Computed values

| formula | system | theory | remark | mean size of the quadrupole coupling C_Q of ⁷¹Ga (over all) [MHz] | mean size of the quadrupole coupling C_Q of ⁷¹Ga (over the 18 bonded to 4 O) [MHz] | mean size of the quadrupole coupling C_Q of ⁷¹Ga (over the 6 bonded to 5 O) [MHz] |
|---|---|---|---|---|---|---|
| melt-quenched amorphous InGaZnO₄ (quench rate 270 K/ps) | 24 Ga atoms, defect-free, quenched sample 3 | LAK on r2SCAN geometries | such values missed their lab check; a learned potential made the glass | 16.4 | 16.5 | 16.3 |